Computed values

Q: What does LAK on r²SCAN geometries give for an O atom (bonded to 2 In, 1 Ga and 1 Zn; 2.83 Å from the defect) at interstitial H (charge -1; as H on metal; nearest metals Zn at 1.7 Å, Zn at 1.7 Å, In at 2.6 Å, Ga at 3.3 Å and Zn at 3.3 Å) in a-InGaZnO<sub>4</sub> (remark: such values missed their lab check; a learned potential made the glass; usually not the lowest form at this charge)?
A: The ¹⁷O quadrupole coupling constant (C_Q) is -2.36 MHz.

Task: estimate the HSE06 on r²SCAN geometries result for an O atom (bonded to 1 In, 1 Ga and 1 Zn; 3.61 Å from the defect) at interstitial H (charge +1; as a hydroxyl; nearest metals Zn at 2.4 Å, Ga at 2.5 Å, In at 2.6 Å, In at 2.9 Å and Ga at 3.0 Å) in a-In–Ga–Zn–O with cation ratio In:Ga:Zn = 3:2:1 (remark: such values missed their lab check; a learned potential made the glass).
Answer: ¹⁷O quadrupole coupling constant (C_Q) 4.68 MHz